First-principles data

Calculations on the reaction Ge2H6(g) → GeH3* + GeH3* (dissociative adsorption; the two halves go to facing atoms of two dimer rows) at whichever two nearby dimer atoms give the lowest path (bare Si and bare Si) on adsorbate-free Si(001)-(2×1) strained biaxially by +3.0% in the surface plane (2.51 nm² slab cell) with transition-state theory on HSE06-D3(BJ)//r2SCAN+rVV10 (remark: r2SCAN+rVV10 missed its lab check on barriers; the path was followed in a higher electronic state) yield a base-10 logarithm of the per-site rate (s⁻¹, per free site) of barrier crossing from the gas at 1 Torr and 400 °C of 3.5, a base-10 logarithm of the per-site rate (s⁻¹, per free site) of barrier crossing from the gas at 1 Torr and 600 °C of 3.2, a base-10 logarithm of the per-site rate (s⁻¹, per free site) of barrier crossing from the gas at 1 Torr and 800 °C of 3.0, a base-10 logarithm of the per-site rate (s⁻¹, per free site) of barrier crossing from the gas at 1 Torr and 1000 °C of 2.9, a log10(k/s⁻¹) from the adsorbed state at 400 °C of 8.2 and a log10(k/s⁻¹) from the adsorbed state at 600 °C of 9.2.
With transition-state theory on RPBE//r2SCAN+rVV10, we obtain for the reaction O-TaCl4* + BH3 → O-TaHCl3* + BH2Cl (ligand swap with a co-reactant; following O-H* + TaCl5 → O-TaCl4* + HCl; the grafted Ta is bonded to one O and one OH of the surface) on α-cristobalite SiO2(101) with 4.9 Q3 silanols (single Si-OH) per nm² (1.63 nm² slab cell) (remark: not checked against measurements; the products lie above the transition state; the saddle may be that of another motion) a base-10 logarithm of the per-site rate (s⁻¹, per free site) of barrier crossing from the gas at 1 Torr and 100 °C of -0.7, a base-10 logarithm of the per-site rate (s⁻¹, per free site) of barrier crossing from the gas at 1 Torr and 200 °C of 0.3, a base-10 logarithm of the per-site rate (s⁻¹, per free site) of barrier crossing from the gas at 1 Torr and 300 °C of 1.0, a base-10 logarithm of the per-site rate (s⁻¹, per free site) of barrier crossing from the gas at 1 Torr and 400 °C of 1.6, a log10(k/s⁻¹) from the adsorbed state at 100 °C of 5.5 and a log10(k/s⁻¹) from the adsorbed state at 200 °C of 7.5.
With transition-state theory on ωB97M-V//r2SCAN+rVV10 with a CCSD(T) cluster correction, we obtain for the reaction N-SiCl3* + N2H4 → N-SiCl2(NHNH2)* + HCl (co-reactant's ligand exchange; following N-H* + SiCl4 → N-SiCl3* + HCl; the grafted Si is bonded to one NH of the surface) on β-Si3N4(0001) with 6.0 NH2 and 6.0 NH per nm² (1.50 nm² cell) (remark: r2SCAN+rVV10 missed its lab check on barriers; the products lie above the transition state) a base-10 logarithm of the per-site rate (s⁻¹, per free site) of barrier crossing from the gas at 1 Torr and 100 °C of -2.5, a base-10 logarithm of the per-site rate (s⁻¹, per free site) of barrier crossing from the gas at 1 Torr and 200 °C of -1.8, a base-10 logarithm of the per-site rate (s⁻¹, per free site) of barrier crossing from the gas at 1 Torr and 300 °C of -1.4, a base-10 logarithm of the per-site rate (s⁻¹, per free site) of barrier crossing from the gas at 1 Torr and 400 °C of -1.0, a log10(k/s⁻¹) from the adsorbed state at 100 °C of 3.5 and a log10(k/s⁻¹) from the adsorbed state at 200 °C of 5.6.
With transition-state theory on HSE06-D3(BJ)//r2SCAN+rVV10, we obtain for the reaction PH3(g) + H* → PH2* + H2(g) (exchange with a surface group; the two bonds swap partners) at a surface Ge atom on Ge(111) surface covered with adsorbed hydrogen (1.25 nm² slab cell) (remark: not checked against measurements) a base-10 logarithm of the per-site rate (s⁻¹, per free site) of barrier crossing from the gas at 1 Torr and 300 °C of -12.8, a base-10 logarithm of the per-site rate (s⁻¹, per free site) of barrier crossing from the gas at 1 Torr and 400 °C of -10.4, a base-10 logarithm of the per-site rate (s⁻¹, per free site) of barrier crossing from the gas at 1 Torr and 500 °C of -8.6, a log10(k/s⁻¹) from the adsorbed state at 300 °C of -5.6 and a log10(k/s⁻¹) from the adsorbed state at 400 °C of -3.1.
With transition-state theory on RPBE//r2SCAN+rVV10, we obtain for the etch step (*Ge)2GeF2 + HF(g) → (*Ge)GeF3 + *GeH (HF breaking the Ge-Ge back bond; once the site has reacted with 1 HF) on Si0.5Ge0.5(100) 2×1 with a single H bonded to each dimer atom (lateral cell area of 1.22 nm²) (remark: r2SCAN+rVV10 missed its lab check on barriers; one random arrangement of the alloy) a log10 of the rate per empty site in s⁻¹ for gas-phase reactant at 1 Torr crossing the barrier at 25 °C of -23.5, a log10 of the rate per empty site in s⁻¹ for gas-phase reactant at 1 Torr crossing the barrier at 250 °C of -12.1 and a log10 of the rate per empty site in s⁻¹ for gas-phase reactant at 1 Torr crossing the barrier at 600 °C of -5.9.